AcFO (F-43m, #216) by HSE06 → computed energy gap 5.72 eV
Cs2SnO3 (Cmcm) by DD-r²SCANH with spin-orbit coupling → computed energy gap 5.69 eV
RbAsO3 (R-3) by r²SCAN+rVV10 → computed energy gap 3.76 eV
IrOsPSiTh (P4/nmm, #129) by r2SCAN → computed energy gap 0.00 eV
Hg4O4Si (I4_1/a, #88) by HSE06 → computed energy gap 1.86 eV
GaLaPt (Pnma, #62) by r2SCAN → computed energy gap 0.00 eV
CaHgO2 (P6_3/mmc, #194) by HSE06 → computed energy gap 3.79 eV
γ-Mg2O4Si by DD-r²SCANH → computed energy gap 9.19 eV; vs experimental value: Mg2O4Si (forsterite, Pnma): band gap 8.7 eV (300 K, normal-incidence specular reflectance)
chalcopyrite CuGaS2 (I-42d, #122) by HSE06 → computed energy gap 2.15 eV; vs experimental value: band gap 2.43 eV (chalcopyrite, 300 K)
NdO4P (P2_1/c, #14) by HSE06 (remark: 4f levels left out) → computed energy gap 7.48 eV
As2HgO6 (P-31m, #162), start: r²SCAN by GW (G₀W₀@r²SCAN) → computed energy gap 3.12 eV
wulfenite (MoO4Pb) (I4_1/a, #88) by DD-r²SCANH with spin-orbit coupling → computed energy gap 4.22 eV
Bi3DyO6 (R-3, #148) by HSE06 (remark: 4f levels left out) → computed energy gap 3.48 eV
Mg2O6RhTa (R3, #146) by DD-r²SCANH with spin-orbit coupling → computed energy gap 4.78 eV
Cl12Hg3U (P-31m, #162) by HSE06+D3 → computed energy gap 2.77 eV
AlLi3Te3 (C222_1, #20) by r²SCAN+rVV10 → computed energy gap 2.52 eV